| compound | space group | system | theory | remark | result | experimental value |
|---|---|---|---|---|---|---|
| BaAsBS<sub>4</sub> | C2/m, monoclinic | - | r²SCAN | doubtful | harmonic mean of the directional hole effective masses 1.476 mₑ | - |
| alpha-arsenic(III) telluride | C2/m, monoclinic | +3% axial strain in the [001] direction | rev-vdW-DF2 | doubtful: the gap is so narrow that the bands may be inverted | harmonic mean of the directional hole effective masses 0.144 mₑ | unstrained As2Te3 (C2/m): hole mass = 0.5 m_e |
| C<sub>4</sub>H<sub>8</sub>N<sub>10</sub>O<sub>8</sub> | P-1, triclinic | (001) plane strained biaxially by -1.5% | r2SCAN+D3(BJ) | doubtful | harmonic mean of the directional hole effective masses 7.398 mₑ | - |
| BaSr2CaS4 | Cmmm | -3% biaxial strain in the (001) plane | TPSS | - | harmonic mean of the directional hole effective masses 0.538 mₑ | - |
| AgKMnTe2 | #119 | - | GGA-PBEsol | - | harmonic mean of the directional hole effective masses 0.534 mₑ; highest spin moment of any atom 3.974 μB | - |
| Cu<sub>2</sub>ZrO<sub>3</sub> | P2<sub>1</sub>/m, monoclinic | - | r2SCAN+D3(BJ) | doubtful | harmonic mean of the directional hole effective masses 3.506 mₑ | - |
| SrPtF<sub>6</sub> | Fm-3m, cubic | +4.5% biaxial strain in (001), no Poisson relaxation | HSE06 | doubtful | harmonic mean of the directional hole effective masses 7.639 mₑ | - |
| trippkeite (copper(II) metaarsenite) | - | +1.5% biaxial strain in (110), no Poisson relaxation | r2SCAN+D3(BJ) | doubtful | harmonic mean of the directional hole effective masses 2.728 mₑ | - |
| orthorhombic barium disilicide | - | - | GGA-PBEsol | - | harmonic mean of the directional hole effective masses 0.452 mₑ | - |
| MgCd<sub>5</sub>S<sub>6</sub> | C222, orthorhombic | - | PBEsol+D3 | - | harmonic mean of the directional hole effective masses 0.350 mₑ | - |
| ScInTeS<sub>5</sub> | P1, triclinic | in the unit cell of InGaTeS<sub>5</sub> | r²SCAN | - | harmonic mean of the directional hole effective masses 1.831 mₑ | - |
| C<sub>8</sub>H<sub>18</sub>N<sub>2</sub>S<sub>4</sub> | C2/m, monoclinic | - | LDA | - | harmonic mean of the directional hole effective masses 2.657 mₑ | - |
| Nb<sub>2</sub>Rh<sub>2</sub>AlSb | I-42d, tetragonal | - | r²SCAN | - | harmonic mean of the directional hole effective masses 0.361 mₑ; isotropic shear modulus μ (Hill approximation) 74.30 GPa; VRH Young's modulus 194.8 GPa; C11 260.2 GPa; C12 129.0 GPa | - |
| LiHTe | Pmc2<sub>1</sub>, orthorhombic | (100) plane strained biaxially by +1.5% | rev-vdW-DF2 | - | harmonic mean of the directional hole effective masses 0.504 mₑ; energy relative to the unstrained structure 0.840 meV/atom; average of the two in-plane principal stresses (tension taken as positive) 0.415 GPa | - |
| TlMgSbBr<sub>6</sub> | P-31c, trigonal | - | GGA-PBEsol | - | harmonic mean of the directional hole effective masses 0.906 mₑ; isotropic shear modulus μ (Hill approximation) 6.15 GPa; VRH Young's modulus 16.41 GPa; max. Γ phonon freq. (computed cell) 261.6 cm-1; ΔE relative to the P312 configuration -0.076 meV/atom; Poisson's ratio (Voigt–Reuss–Hill average) 0.335 | - |
| K<sub>2</sub>Cu<sub>2</sub>STe | Amm2, orthorhombic | in the unit cell of Rb<sub>2</sub>Cu<sub>2</sub>STe | MGGAC | doubtful | harmonic mean of the directional hole effective masses 0.718 mₑ | - |
| fcc argon | - | at 2 gigapascals | rVV10 | doubtful | harmonic mean of the directional hole effective masses 1.672 mₑ | - |
| C<sub>26</sub>H<sub>12</sub>S<sub>8</sub> | P-1, triclinic | at 1 gigapascals | vdW-DF | doubtful | harmonic mean of the directional hole effective masses 1.004 mₑ | - |
| bismuth tantalate | I4<sub>1</sub>/amd, tetragonal | - | MS0 | - | harmonic mean of the directional hole effective masses 0.710 mₑ | - |
| C<sub>7</sub>H<sub>3</sub>F<sub>2</sub>As | P2<sub>1</sub>/m, monoclinic | - | rVV10 | doubtful | harmonic mean of the directional hole effective masses 2.572 mₑ | - |
| TiSi<sub>2</sub>O<sub>6</sub> | C2, monoclinic | under uniaxial strain of +3.6% in the [010] direction, other dimensions fixed | r²SCAN | - | harmonic mean of the directional hole effective masses 2.774 mₑ | - |
| AsNO | Cc, monoclinic | - | mTASK | doubtful | harmonic mean of the directional hole effective masses 2.714 mₑ | - |
| ZnInSnN<sub>3</sub> | Cc, monoclinic | - | r²SCAN | - | harmonic mean of the directional hole effective masses 0.173 mₑ | - |
| In<sub>3</sub>B<sub>2</sub>As<sub>5</sub> | Imm2, orthorhombic | - | MS0 | doubtful: the gap is so narrow that the bands may be inverted | harmonic mean of the directional hole effective masses 0.054 mₑ | - |